{"formula": "Al migration in bulk Mo", "xc": "RPBE", "remark": "the same calculation in r2SCAN missed its lab check", "energy of the substitutional Al above the most stable state of Al there [eV]": 0.00, "energy of the pair of substitutional Al and a vacancy on Mo sites above the most stable state of Al there [eV]": 2.68}